Simulation summary

Task: estimate the PET-OMat, on slabs that it relaxed and DFT didn't result for TiBe (Pm-3m).
Answer: Wulff-averaged surface energy from slabs optimized solely with a machine-learned force field 2.40 J/m^2, area fraction of the dominant facet family in the Wulff shape (slabs relaxed by MLIP only) 28 %, flatness of the equilibrium crystal shape from slabs relaxed only with a machine-learned interatomic potential 1, Wulff shape elongation (slabs relaxed with an MLIP only) 1 and equilibrium morphology sphericity from slabs optimized solely with a machine learning force field 0.98

Task: estimate the r2SCAN+rVV10 result for BaZnBr4 (P212121).
Answer: ΔEf -1.77 eV per atom

Q: What does HSE06 give for Zn2TeCl2 (I-4m2)?
A: The calculated Eg^dir is 2.61 eV.

Task: estimate the r2SCAN result for Sr2PdAu (P21/m).
Answer: mean atomic volume 28.3 Å3/atom

Q: What does r2SCAN give for NpAs2 (P4/nmm)?
A: The density is 9.78 g/cm^3, the formation energy with respect to competing phases is 8 meV/atom, the cohesive energy per atom is 4.29 eV per atom and the DOS(EF) is 0.39 per eV per atom.

Q: What does r2SCAN give for Ir3Zn (Pm-3m)?
A: The magnetic moment per atom is 0.00 μB per atom.

Q: What does r2SCAN+rVV10 give for KN3 (Pa-3)?
A: The density is 1.81 g/cm^3 and the cohesive energy per atom is 4.03 eV per atom.
Experimentally, KN3 (body-centred tetragonal, I4/mcm) has a density of 2.04 g/cm³.

Task: estimate the r2SCAN+rVV10 result for the CsTh2N3 (0001) surface (P-3m1).
Answer: work function Φ 1.41 eV

Task: estimate the r2SCAN+rVV10 result for Cs2AgRhCl6 (Fm-3m).
Answer: density 4.45 g/cm^3, formation energy with respect to competing phases -14 meV/atom and cohesive energy per atom 3.36 eV per atom

Q: What does HSE06 give for CsNaTe (P4/nmm)?
A: The calculated Eg^dir is 2.99 eV.

Q: What does r2SCAN give for NiIr2Zn (P4/mmm)?
A: The ΔEf is 0.00 eV per atom.

Q: What does r2SCAN give for Si: silicon with 2 O added, structure 494a51?
A: The energy relative to the initial configuration is -0.76 eV.

Q: What does HSE06 give for BeAl2S4 (Fd-3m)?
A: The calculated VBM–CBM gap is 3.16 eV.

Task: estimate the r2SCAN, with faces that PET-OMat relaxed and DFT didn't result for MgAl2S4 (I-4).
Answer: energy of formation for a particle size of 5 nm, from surface slabs optimised solely by an ML potential -1.291 eV per atom

Task: estimate the HSE06 result for LiSbClF5 (P1).
Answer: calculated VBM–CBM gap 5.26 eV

Task: estimate the r2SCAN+rVV10 result for the (311) surface of K2BiTaO6 (Fm-3m).
Answer: specific surface energy 1.17 J/m^2

Q: What does r2SCAN give for ordered Ba0.2Sr0.8O (I4/m)?
A: The high-frequency dielectric constant ε∞ (r2SCAN) is 3.61.

Task: estimate the r2SCAN+rVV10 result for LiNiSn2 (Fm-3m).
Answer: density 7.35 g/cm^3, cohesive energy per atom 3.48 eV per atom and DOS(EF) 0.43 per eV per atom

Task: estimate the PBEsol result for LaCu2P2 (I4/mmm).
Answer: magnetic moment per atom 0.00 μB per atom

Q: What does VASP (PBEsol with hybrid band edges) give for CuI with 10^17 sodium dopant atoms per cubic centimetre, synthesized at 200 °C with the anion share set to 0.77?
A: The log10 of the free hole concentration p in cm⁻³ is 18.66, the acceptor level EA is 0.150 eV, the decimal logarithm of the solubility in atoms per cubic centimetre is 15.68 and the chemical-potential supersaturation is 0.124 eV.

Q: What does PBE give for TiN/HfO2 (2.1 nm)/SiO2 (0.5 nm) gate stack with 2 N in the oxygen plane, 4 Hf in the contact plane and 2 vacancies in the second plane?
A: The work per unit area to separate the interface into two free surfaces is 5.61 J/m^2.

Task: estimate the r2SCAN result for Sr2MnRhSi2 (P-4m2).
Answer: calculated VBM–CBM gap 0.00 eV

Task: estimate the r2SCAN+rVV10 result for inverse perovskite LiSrH3 (Pm-3m).
Answer: ΔEf -0.63 eV per atom

Q: What does r2SCAN+rVV10 give for LaZrSn (I4/mmm)?
A: The maximum local moment m_max is 0.70 μ_B, the net magnetization is 0.24 T, the magnitude of the spin polarization at the Fermi level is 17 % and the energy gain of the FM state over the most stable alternative spin configuration is 61 meV per magnetic atom.